Computed values

Within r2SCAN, the fcc Al(111) / 7 atomic planes of Ta-terminated rock-salt TaN(111) / fcc Al(111) junction (listed from the bottom up, matched at 16:13:16 surface cells, strained by up to 0.5%, each crystal's close-packed rows turned from the last one's by 14° then 14°, the two leads aligned) (remark: an idealized interface; a lower structure may exist) is found to have a d_int (lower Al to TaN) of 2.31 Å, a minimum Al-N distance at the interface between the lower Al and the TaN of 3.53 Å and a minimum Al-Ta distance at the interface between the lower Al and the TaN of 2.63 Å.
The reaction O-H* + Si(OMe)4 → O-Si(OMe)3* + MeOH (first ligand exchange) on amorphous SiO2 surface with an OH density of 4.1 nm⁻² (1.45 nm² surface cell) was studied in HSE06-D3(BJ)//r2SCAN+rVV10 (remark: not checked against measurements; one patch of a glass that a learned potential made), where its adsorption energy before reaction (negative if bound) equals -1.37 eV, its reaction energy ΔE, separated reactants → separated products equals -0.56 eV, its reaction energy ΔE, separated reactants → separated products, at the most favorable site found equals -1.02 eV, its reaction energy from separated reactants to adsorbed products, before desorption equals -0.88 eV and its energy of desorption of the gaseous product equals 0.31 eV.
Within r2SCAN+rVV10, a C atom (bonded to H, 2 C and Hf; one of 5 alike) of intact adsorbed HfCp(NMe2)3 on Mo(110), with half a layer of O in threefold hollows (2×1) (coverage 0.89 per nm²) (remark: at best metastable, as a reacted form is lower) is found to have an interatomic distance between bonded C and H atoms of 1.08 Å, a minimum bond distance r_min(C–C) of 1.41 Å, a largest bonded C–C distance of 1.42 Å, an interatomic distance between bonded C and Hf atoms of 2.55 Å and a height h above the top non-H atom of the adsorbate-free slab of 4.1 Å.
gaseous SbH2Ph (name: dihydrido(phenyl)antimony) was studied in ωB97M-V//ωB97X-D3(BJ) (remark: not checked against measurements), where its ionization energy without geometry relaxation equals 9.10 eV and its adiabatic ionization potential equals 8.35 eV.
An ordered monolayer of the phosphonic acid C6H7O3P (R-PO(OH)2 → RPO3* + H2, R = phenyl) on clean Cu(111) single-crystal surface (Γ = 5.21 molecules nm⁻², 2/cell) was studied in r2SCAN+rVV10 on rev-vdW-DF2 geometries (remark: not checked against measurements), where its bare-surface work function Φ_0 equals 4.95 eV.
Within PBEsol, ZrO2 with the monoclinic P21/c structure and 6.25% cationic substitution by Si (epitaxially strained to the (001) plane of the polar phase at -3% biaxial strain, in its own lowest-energy orientation, single Zr30Si2O64 SQS) (remark: not checked against measurements) is found to have a pseudocubic short-axis length of 4.887 Å, a b_pc (a_pc ≤ b_pc ≤ c_pc) of 5.131 Å and a maximum pseudocubic lattice parameter of 5.395 Å.
Within LAK on r2SCAN geometries, 3C-SiC:N (F-43m, 0.926% of C sites, [N] = 4.5×10²⁰ cm⁻³) (neutral dopants arranged periodically, fixed undoped r2SCAN cell, without spin-orbit interaction) (remark: the same calculation in HSE06 missed its lab check) is found to have a calculated change in E_g on adding as many electrons to the undoped host in jellium of -0.015 eV, an optical effective mass of the undoped host with the same number of electrons added in a jellium background of 0.336 m0 and an unscreened ω_p of the jellium-compensated pristine host at equal electron concentration of 1.36 eV.
e + InCl(PH3) → Cl + In(PH3)+ + 2e (dissociative ionization, gas phase) was studied in ωB97M-V//ωB97X-D3(BJ) (remark: not checked against measurements), where its thermochemical threshold at 0 K equals 9.70 eV.
the reactant complex of the gas-phase reaction MoO2Br2 + Si(OH)(NH2)3 → MoO2(OSi(NH2)3)Br + HBr (singlet; second reactant: a molecular model of a silanol on nitride; surface modeled: silicon nitride) was studied in PW6B95-D3(BJ)//ωB97X-D3(BJ) (remark: not checked against measurements), where its enthalpy relative to the separated reactants at 298 K equals -85.4 kJ/mol.
one F adatom on unsupported puckered single-layer SnS was studied in rev-vdW-DF2 (remark: such values missed their lab check), where its trap level E_t − E_v (+/−) equals 0.48 eV, its trap depth E_c − E_t (+/−) equals 1.03 eV and its absolute (+1/-1) transition level (vacuum level = 0) equals -4.31 eV.
Within LAK on r2SCAN geometries, an O atom (bonded to 1 Ga and 2 Zn; 3.25 Å from the defect) at an O vacancy (charge 0; the missing O was bonded to 1 In and 3 Zn; nearest metals Zn at 1.5 Å, Zn at 1.7 Å, In at 1.9 Å, Zn at 2.5 Å and Zn at 3.6 Å) in a-InGaZnO (In:Ga:Zn = 1:1:4) (remark: such values missed their lab check; a learned potential made the glass) is found to have a ¹⁷O C_Q of 4.51 MHz.
Within r2SCAN, a Ga atom (bonded to 4 O and 1 H; to 5 O without the defect; 1.97 Å from the defect) at an O vacancy holding two H (charge 0; as two H on metals; the missing O was bonded to 4 Ga; nearest metals Ga at 1.8 Å, Ga at 2.1 Å, Ga at 2.2 Å, Ga at 2.3 Å and Ga at 3.2 Å) in a-Ga2O3 (remark: such values missed their lab check; a learned potential made the glass) is found to have a quadrupole interaction constant C_Q of the ⁷¹Ga nucleus of 15.1 MHz and an EFG asymmetry parameter η of 0.35.